Simulation summary

Task: estimate the HSE06 result for Ge3SnSiC3 (space group Cm) (remark: doubtful: it includes the strain energy of another functional's geometry).
Answer: energy of mixing from Ge3Si2C3 and Ge3Sn2C3 in the Fmm2 structure -7.451 meV/atom

Task: estimate the PBEsol result for Ge6SnSi3C6 (space group Pm).
Answer: energy of mixing from Ge3Si2C3 and Ge3Sn2C3 in the Fmm2 structure 8.724 meV/atom